Simulation summary

| compound | space group | system | method | remark | result |
|---|---|---|---|---|---|
| AuSbAsCl | R3m, no. 160 | - | GGA-PBEsol | - | DOS within ~0.2 eV of E_F 0.653 states/eV per atom; average Fermi velocity 4.904 10⁵ m/s |
| Sr₂PbNbO₆ | P4/mmm, no. 123 | - | MACE-MPA-0 (machine-learned potential) | - | lowest zone-center optical phonon frequency (negative if imaginary) -208.6 cm-1 |
| SnGe | Imm2, no. 44 | [010] axis strained uniaxially by +1.2% | revPBE | - | average volume per atom 31.7 Å³ per atom |
| TiMoC | P3m1, no. 156 | -2.4% equibiaxial strain in (101̄0) | GGA-PBE | - | DOS within ~0.2 eV of E_F 0.581 states/eV per atom; average Fermi velocity 2.400 10⁵ m/s; energy relative to the unstrained structure 17.39 meV/atom; average in-plane stress (tensile positive) -9.715 GPa |
| HfSe₂ | - | 2D slab, at the lattice parameters of HfS₂ | r²SCAN | - | electron affinity χ 5.04 eV |
| Y2GeSiO7 | Pm | -2% biaxial strain in the (001) plane | GGA-PBE | - | energy relative to the unstrained structure 7.062 meV/atom; average in-plane stress (tensile positive) -4.138 GPa |
| NiAs-type SnCu | P6₃/mmc, no. 194 | uniaxially strained by +1% along [0001], zero transverse strain | LDA | without LO-TO splitting | top zone-centre optical mode 233 cm-1 |
| Zr₂TlC | P6₃/mmc, no. 194 | +3% (112̄0) biaxial strain, out-of-plane dimension fixed | GGA-PBEsol | doubtful | energy relative to the unstrained structure 27.52 meV/atom |
| SnSi₃ | P4̄m2, no. 115 | at the lattice parameters of GeSi₃ | GFN1-xTB (tight binding) | without LO-TO splitting | top zone-centre optical mode 520 cm-1 |
| CeNiAs | P6₃/mmc, no. 194 | - | MS2 | - | net magnetization 0.25 μB per atom |
| LaScO₃ | P3m1, no. 156 | - | r2SCAN+rVV10 | - | E_form -3.71 eV/atom |
| Ba₂HfPbO₆ | P4/mmm, no. 123 | [001] axis strained uniaxially by +2.4% | r²SCAN | - | average volume per atom 15.3 Å³ per atom |